First-principles data

| Compound | Symmetry | Method | Largest phonon frequency in the Brillouin zone [cm^-1] | Highest LO phonon frequency at Γ [cm^-1] | Average phonon wavenumber [cm^-1] | Debye temp. (from avg. phonon frequency) [K] | Widest gap in the phonon density of states [cm^-1] | Vibrational zero-point energy [meV atom⁻¹] |
|---|---|---|---|---|---|---|---|---|
| magnesium tin fluoride MgSnF$_6$ | R$\bar{3}$ | r2SCAN meta-GGA | 667 | 667 | 305 | 584 | 54 | 56.7 |